WTaSi [Ima2] by MACE-MPA-0 (machine-learned potential) → V/N 15 Å^3/atom
SrCa2NBi [P4/mmm, #123] by PBE0 → computed Eg 1.4 eV
MgSiO3 (magnesium metasilicate) [R-3c, #167] by mBJ → me* 0.46 m_0
KTaO3 [Pm-3m], +2% biaxial strain in the (001) plane, other dimensions held by HSE06@PBE → computed Eg 3.8 eV; vs expt.: KTaO3 (Pm-3m): band gap = 3.6 eV (n-type)